First-principles data

- Sr₂Pt₄NiSi₃ in P4̄m2, #115, neutral vacancy on the silicon sublattice (5-fold site), 30-site supercell, all Δμ = 0 relative to the elemental phases: DFT (PBEsol) defect formation enthalpy ΔHf 2.08 eV